H loss from CNH2* to give CNH* and H* on the N-terminated (10-11) facet of epsilon-TaN | rev-vdW-DF2 (remark: this method missed its lab check) | forward barrier E_a,fwd, referenced to the adsorbed reactant: 1.08 eV
Al(CH3)3(ads) → Al(CH3)2(ads) + CH3(ads) on mixed-terminated (Al/Rh) RhAl(110) | RPBE//rev-vdW-DF2 | forward barrier E_a,fwd, referenced to the adsorbed reactant: 0.02 eV | E_a,app (from the gas-phase reactant): -0.40 eV
breakdown of CH3NH2 already adsorbed on nickel (111) into CH3* and NH2* | rev-vdW-DF2 (remark: this method missed its lab check) | forward barrier E_a,fwd, referenced to the adsorbed reactant: 1.82 eV | E_a,app (from the gas-phase reactant): 0.67 eV
the reaction Zn(C2H5)F* → ZnF* + C2H5* on Ir(111) | optB88-vdW//rev-vdW-DF2 (remark: the same calculation in rev-vdW-DF2 missed its lab check) | forward barrier E_a,fwd, referenced to the adsorbed reactant: 0.35 eV | E_a,app (from the gas-phase reactant): -1.04 eV
decomposition of adsorbed BOC(CH3)(CHC(CH3)(O)) to adsorbed acetylacetonate and adsorbed atomic boron on the (211) surface of rhodium, acac: acetylacetonate | rev-vdW-DF2 (remark: this method missed its lab check) | forward barrier E_a,fwd, referenced to the adsorbed reactant: 1.21 eV
CH2CHCH* → C2H2* + CH2* on Si-terminated CoSi2(111) | r²SCAN+rVV10//rev-vdW-DF2 (remark: the same calculation in rev-vdW-DF2 missed its lab check) | forward barrier E_a,fwd, referenced to the adsorbed reactant: 0.92 eV
CH3CC(ads) → CH2CC(ads) + H(ads) on the Cu(111) surface | optB88-vdW//rev-vdW-DF2 (remark: the same calculation in rev-vdW-DF2 missed its lab check) | forward barrier E_a,fwd, referenced to the adsorbed reactant: 1.50 eV
reaction AlH2(N(CH3)3)* → AlH(N(CH3)3)* + H* on Al-terminated γ-TiAl(110) | r²SCAN+rVV10//rev-vdW-DF2 (remark: the same calculation in rev-vdW-DF2 missed its lab check; the slab's lower magnetic state isn't used) | forward barrier E_a,fwd, referenced to the adsorbed reactant: 0.18 eV
reaction Ti(CH3)(Cp)* → Ti(Cp)* + CH3* on N/Ti-terminated TiN(100) | optB88-vdW//rev-vdW-DF2 (remark: the same calculation in rev-vdW-DF2 missed its lab check; the saddle has no imaginary mode on a rigid slab) | forward barrier E_a,fwd, referenced to the adsorbed reactant: 1.19 eV
CH3OH(ads) → CH3O(ads) + H(ads) on the Ru(0001) surface | optB88-vdW//rev-vdW-DF2 (remark: the same calculation in rev-vdW-DF2 missed its lab check) | forward barrier E_a,fwd, referenced to the adsorbed reactant: 0.78 eV | E_a,app (from the gas-phase reactant): 0.00 eV
the reaction Mo(N(CH3)2)4* → Mo(N(CH3)2)3* + N(CH3)2* on Si-terminated tetragonal MoSi2(112) precovered with 6.1 Cl per nm², 1.65 nm² cell | optB88-vdW//rev-vdW-DF2 (remark: the same calculation in rev-vdW-DF2 missed its lab check on clean surfaces' barriers; the surface itself rearranges; includes a transfer of charge that depends on the cell, and is probably overstated; the layer rearranges into a higher form than its reference, and a lower one may exist; the search may have missed a lower arrangement of the layer; may include a further rebuilding of the surface) | forward barrier E_a,fwd, referenced to the adsorbed reactant: 1.96 eV
H abstraction from adsorbed AlH2(N(CH3)3), giving AlH(N(CH3)3)* + H*, on Al/Ni-terminated NiAl(110) | r²SCAN+rVV10//rev-vdW-DF2 (remark: the same calculation in rev-vdW-DF2 missed its lab check) | forward barrier E_a,fwd, referenced to the adsorbed reactant: 0.15 eV
reaction Cu(dmap)2* → Cu(dmap)* + dmap* on Al-terminated θ-CuAl2(001) precovered with 15.9 Al per nm², 1.83 nm² cell, dmap: 1-dimethylamino-2-propoxide | optB88-vdW//rev-vdW-DF2 (remark: the same calculation in rev-vdW-DF2 missed its lab check on clean surfaces' barriers; an adsorbed state may be short-lived; the surface itself rearranges) | forward barrier E_a,fwd, referenced to the adsorbed reactant: 0.12 eV
dissociation step Mo(NH3)Br2(ad) → MoBr2(ad) + NH3(ad) on β-Mo2N(001) with mixed Mo/N termination | rev-vdW-DF2 (remark: this method missed its lab check) | forward barrier E_a,fwd, referenced to the adsorbed reactant: 0.85 eV
the reaction Mo((CH3)3CN)2(N(CH3)2)* → Mo((CH3)3CN)2* + N(CH3)2* on Mo(111) | optB88-vdW//rev-vdW-DF2 (remark: the same calculation in rev-vdW-DF2 missed its lab check) | forward barrier E_a,fwd, referenced to the adsorbed reactant: 0.13 eV
cleavage of fluorine from surface-bound SiF2I2, with SiFI2 and F both staying adsorbed, on NiSi2(111) terminated by silicon | r²SCAN+rVV10//rev-vdW-DF2 (remark: the same calculation in rev-vdW-DF2 missed its lab check; only an estimate, as no saddle converged) | forward barrier E_a,fwd, referenced to the adsorbed reactant: 0.61 eV | E_a,app (from the gas-phase reactant): 0.10 eV
the reaction Ta(CH3)Cl2* → Ta(CH3)Cl* + Cl* on Si-terminated TaSi2(10-12) | rev-vdW-DF2 (remark: this method missed its lab check; the surface itself rearranges) | forward barrier E_a,fwd, referenced to the adsorbed reactant: 0.47 eV
the reaction SiHCl2* → SiHCl* + Cl* on Si-terminated MnP-type RhSi(011) (axes b < a < c) | r²SCAN+rVV10//rev-vdW-DF2 (remark: the same calculation in rev-vdW-DF2 missed its lab check) | forward barrier E_a,fwd, referenced to the adsorbed reactant: 0.06 eV
SiF2(CH3)2(ads) → SiF(CH3)2(ads) + F(ads) on the W(110) surface | optB88-vdW//rev-vdW-DF2 (remark: the same calculation in rev-vdW-DF2 missed its lab check; DFT didn't follow the whole path) | forward barrier E_a,fwd, referenced to the adsorbed reactant: 0.37 eV | E_a,app (from the gas-phase reactant): -0.16 eV
Al(N(CH3)2)2(Cp)* → Al(N(CH3)2)(Cp)* + N(CH3)2* on the Al/Sc-terminated Al3Sc(111) surface | RPBE//rev-vdW-DF2 | forward barrier E_a,fwd, referenced to the adsorbed reactant: 0.60 eV | E_a,app (from the gas-phase reactant): 0.45 eV
SiBr2I* → SiBrI* + Br* on C49 TiSi2(021) (Si-terminated, a < c < b setting) | optB88-vdW//rev-vdW-DF2 (remark: the same calculation in rev-vdW-DF2 missed its lab check; the surface itself rearranges; a bond is so stretched that an adsorbate may be little more than its pieces; the barrier may be far too high, as the path may not begin at the reactant's lowest pose) | forward barrier E_a,fwd, referenced to the adsorbed reactant: 0.57 eV
CH3CH2CH3* dissociation to CH3CH2CH2* + H* on Ni-terminated δ-Ni2Si(100) (cell axes ordered b < a < c) | optB88-vdW//rev-vdW-DF2 (remark: the same calculation in rev-vdW-DF2 missed its lab check) | forward barrier E_a,fwd, referenced to the adsorbed reactant: 0.92 eV | E_a,app (from the gas-phase reactant): 0.34 eV
the reaction CH3C(CH)NH2* → CH3C(C)NH2* + H* on Co(0001) | RPBE//rev-vdW-DF2 | forward barrier E_a,fwd, referenced to the adsorbed reactant: 0.54 eV
reaction Co(CH3N(CH2)CH2CH2N(CH3)CH3)* → Co* + CH3N(CH2)CH2CH2N(CH3)CH3* on Co/Si-terminated CoSi(100) | rev-vdW-DF2 (remark: this method missed its lab check; DFT didn't follow the whole path) | forward barrier E_a,fwd, referenced to the adsorbed reactant: 2.07 eV